Computed values

We ran r2SCAN on Be substituting for Ga (site 3 of 5) in InGa5BAs7 [R3m] (20% Be) and found that its a-axis lattice constant is 3.899 Å, its cell length c is 68.39 Å, its average nearest-neighbor distance at the 4-coordinate dopant site is 2.325 Å and its ΔV_atom/V_atom is -3.724 %.
We ran r2SCAN on Sr substituting for Ba in BaYAgTe3 [Cmcm] (1 in 6) and found that its a-axis lattice constant is 4.516 Å, its lattice parameter b is 15.07 Å, its cell length c is 11.49 Å, its average nearest-neighbor distance at the 10-coordinate dopant site is 3.667 Å and its ΔV_atom/V_atom is -0.792 %.